Calculated properties

compound  method  remark  result
Y0.5La0.5LuO3/barium zirconate heterojunction, pseudomorphic on Y0.5La0.5LuO3(001)  a dielectric-dependent hybrid + spin-orbit coupling  this method failed a lab check: barrier for electrons  barrier height for electrons going from Y0.5La0.5LuO3 to BaZrO3 -1.89 eV
Al0.1875Ga0.8125N/In0.1875Al0.5Ga0.3125N on Al0.1875Ga0.8125N(10−10)  HSE06 + spin-orbit coupling  -  barrier height for electrons going from Al$_{0.1875}$Ga$_{0.8125}$N to In$_{0.1875}$Al$_{0.5}$Ga$_{0.3125}$N -0.193 eV; theoretical bandgap of Al$_{0.1875}$Ga$_{0.8125}$N 3.62 eV; theoretical bandgap of In$_{0.1875}$Al$_{0.5}$Ga$_{0.3125}$N 3.47 eV
Ga$_{0.4375}$In$_{0.5625}$As/Ga$_{0.0625}$In$_{0.9375}$P heterojunction, pseudomorphic on InP(001)  HSE06 + spin-orbit coupling  -  barrier height for electrons going from Ga0.4375In0.5625As to Ga0.0625In0.9375P 0.330 eV; barrier height for holes going from Ga0.4375In0.5625As to Ga0.0625In0.9375P 0.434 eV; theoretical bandgap of Ga0.4375In0.5625As 0.601 eV; theoretical bandgap of Ga0.0625In0.9375P 1.36 eV
AlSb$_{0.1875}$As$_{0.8125}$/Al$_{0.1875}$In$_{0.8125}$As heterojunction, pseudomorphic on InP(001)  HSE06 + spin-orbit coupling  -  barrier height for electrons going from AlSb0.1875As0.8125 to Al0.1875In0.8125As -0.565 eV; barrier height for holes going from AlSb0.1875As0.8125 to Al0.1875In0.8125As -0.176 eV; theoretical bandgap of AlSb0.1875As0.8125 1.49 eV; theoretical bandgap of Al0.1875In0.8125As 0.751 eV
LaSc$_{0.75}$Al$_{0.25}$O$_3$/lead hafnate heterojunction, pseudomorphic on NdScO$_3$(001)  a dielectric-dependent hybrid + spin-orbit coupling  this method failed a lab check: barrier for electrons  barrier height for electrons going from LaSc0.75Al0.25O3 to PbHfO3 -2.51 eV
gallium arsenide/In$_{0.125}$Al$_{0.1875}$Ga$_{0.6875}$As$_{0.625}$P$_{0.375}$ heterojunction, pseudomorphic on GaAs(001)  HSE06 + spin-orbit coupling  -  barrier height for electrons going from GaAs to In$_{0.125}$Al$_{0.1875}$Ga$_{0.6875}$As$_{0.625}$P$_{0.375}$ 0.241 eV; barrier height for holes going from GaAs to In$_{0.125}$Al$_{0.1875}$Ga$_{0.6875}$As$_{0.625}$P$_{0.375}$ 0.237 eV; theoretical bandgap of GaAs 1.30 eV; theoretical bandgap of In$_{0.125}$Al$_{0.1875}$Ga$_{0.6875}$As$_{0.625}$P$_{0.375}$ 1.78 eV
Zn$_{0.875}$Hg$_{0.125}$Te/gallium antimonide heterojunction, pseudomorphic on GaSb(110)  HSE06 + spin-orbit coupling  this method failed a lab check: barrier for electrons  barrier height for electrons going from Zn0.875Hg0.125Te to GaSb -0.389 eV
Ga$_{0.8125}$In$_{0.1875}$Sb/Al$_{0.5625}$In$_{0.4375}$Sb heterojunction, pseudomorphic on In$_{0.125}$Al$_{0.875}$Sb(001)  HSE06 + spin-orbit coupling  -  barrier height for electrons going from Ga0.8125In0.1875Sb to Al0.5625In0.4375Sb 0.641 eV; barrier height for holes going from Ga0.8125In0.1875Sb to Al0.5625In0.4375Sb 0.204 eV; theoretical bandgap of Ga0.8125In0.1875Sb 0.327 eV; theoretical bandgap of Al0.5625In0.4375Sb 1.17 eV
Si0.84375Ge0.15625/Si0.5Ge0.5 on Si0.5Ge0.5(001)  HSE06 + spin-orbit coupling  -  barrier height for electrons going from Si$_{0.84375}$Ge$_{0.15625}$ to Si$_{0.5}$Ge$_{0.5}$ 0.312 eV; barrier height for holes going from Si$_{0.84375}$Ge$_{0.15625}$ to Si$_{0.5}$Ge$_{0.5}$ -0.192 eV; theoretical bandgap of Si$_{0.84375}$Ge$_{0.15625}$ 0.849 eV; theoretical bandgap of Si$_{0.5}$Ge$_{0.5}$ 0.968 eV
GaSb/In0.8125Al0.1875As0.5Sb0.5 on GaSb(001)  HSE06 + spin-orbit coupling  -  barrier height for electrons going from GaSb to In$_{0.8125}$Al$_{0.1875}$As$_{0.5}$Sb$_{0.5}$ -0.376 eV; barrier height for holes going from GaSb to In$_{0.8125}$Al$_{0.1875}$As$_{0.5}$Sb$_{0.5}$ 0.220 eV; theoretical bandgap of GaSb 0.589 eV; theoretical bandgap of In$_{0.8125}$Al$_{0.1875}$As$_{0.5}$Sb$_{0.5}$ 0.433 eV
In0.1875Ga0.8125Sb/In0.0625Al0.9375Sb on InAs0.875Sb0.125(001)  HSE06 + spin-orbit coupling  -  barrier height for electrons going from In$_{0.1875}$Ga$_{0.8125}$Sb to In$_{0.0625}$Al$_{0.9375}$Sb 0.603 eV; barrier height for holes going from In$_{0.1875}$Ga$_{0.8125}$Sb to In$_{0.0625}$Al$_{0.9375}$Sb 0.446 eV; theoretical bandgap of In$_{0.1875}$Ga$_{0.8125}$Sb 0.404 eV; theoretical bandgap of In$_{0.0625}$Al$_{0.9375}$Sb 1.45 eV
In$_{0.875}$Al$_{0.125}$As$_{0.5625}$P$_{0.4375}$/In$_{0.4375}$Al$_{0.375}$Ga$_{0.1875}$As heterojunction, pseudomorphic on In$_{0.75}$Al$_{0.25}$As(001)  HSE06 + spin-orbit coupling  -  barrier height for electrons going from In$_{0.875}$Al$_{0.125}$As$_{0.5625}$P$_{0.4375}$ to In$_{0.4375}$Al$_{0.375}$Ga$_{0.1875}$As 0.146 eV; barrier height for holes going from In$_{0.875}$Al$_{0.125}$As$_{0.5625}$P$_{0.4375}$ to In$_{0.4375}$Al$_{0.375}$Ga$_{0.1875}$As -0.110 eV; theoretical bandgap of In$_{0.875}$Al$_{0.125}$As$_{0.5625}$P$_{0.4375}$ 0.967 eV; theoretical bandgap of In$_{0.4375}$Al$_{0.375}$Ga$_{0.1875}$As 1.00 eV